Computed values

When the reaction (MeCp)* + O* → cyclo[C(CH2)CHCHCHCH]* + OH* on Ru(0001) is calculated with RPBE//rev-vdW-DF2, the activation barrier with respect to the separately adsorbed reactants is 1.36 eV.
When the gas-phase dissociative ionization e⁻ + BCl(OEt) → BCl⁺ + OEt + 2 e⁻ is calculated with CCSD(T)//ωB97X-D3(BJ) (remark: not checked against measurements; a structure keeps a stray imaginary mode), the 0 K thermochemical threshold energy is 14.03 eV.
When the second transition state in the aqueous cleavage of the Hf-O bond of Hf(OH)3-OY(OH)2(H2O) (a cluster model of doped or mixed HfO2) by HF with H3O⁺ (3 further explicit waters, etchant at 1 mol/L, its parts already together, a path on which the metal first binds the new group; at this point: 2 H transfers) is calculated with B3LYP-D4/C-PCM, the d(Hf–O) for the bond to the leaving group is 2.491 angstrom and the magnitude of the imaginary vibrational frequency is 556 1/cm.
We ran PBE0-D3(BJ)//ωB97X-D3(BJ) on the gas-phase dissociative ionization e⁻ + RuCpMe(CO)2 → RuMe(CO)2⁺ + Cp + 2 e⁻ (remark: not checked against measurements) and found that its 0 K thermochemical threshold energy is 11.30 eV.
We ran rev-vdW-DF2//r2SCAN+rVV10 on the removal of one surface atom as TiCl3(g) on rearranged form of bare C54-TiSi2(001), after adsorbing 15.3 Cl per nm² (1.57 nm² cell) (remark: not checked against measurements; a rebuilt layer, which a real surface needn't reach; an upper bound) and found that its removal energy at the easiest site found, with any ligands taken from the surface is 2.13 eV.
When CH3N(C)CH2CN(CH)CH3(ads) → CH3N(C)CH2CNCH3(ads) + CH(ads) on Ni(111) is calculated with r2SCAN+rVV10//rev-vdW-DF2 (remark: the same calculation in rev-vdW-DF2 missed its lab check), the E_a from the adsorbed reactant is 0.55 eV.
We ran harmonic transition-state theory on RPBE//rev-vdW-DF2 on CH2NCH_ads → CH2NC_ads + H_ads on silicon-terminated NiSi2(111) and found that its base-10 logarithm of the per-site reverse rate constant in s⁻¹ at 300 °C and unit coverages is 6.0.
When outward migration of carbon at the Al/Co-terminated (110) surface of CoAl (carbon at 1.5 atoms per nm², moving from its lowest energy minimum at depths of 2.15 to 4.3 Å to its lowest at depths up to 2.15 Å) is calculated with rev-vdW-DF2 + harmonic transition-state theory (remark: not checked against measurements; a whole plane shifted sideways, so it may depend on the slab's size), the log10 k (k in s⁻¹) at 200 °C is 5.3, the log10 k (k in s⁻¹) at 300 °C is 6.7 and the log10 k (k in s⁻¹) at 400 °C is 7.7.